Simulation summary

r2SCAN predicts that the O-site F dopant in a-InGaZnO4 (oxygen position formerly bound to gallium (1.86 Å), zinc (1.97 Å) and indium (2.21 Å)) (remark: a learned potential made the glass; not checked against measurements; one site in one model; in a larger cell the conduction band may take its electrons; includes a lasting rearrangement of the glass) has an Ec − ε(−/+) of -0.92 eV.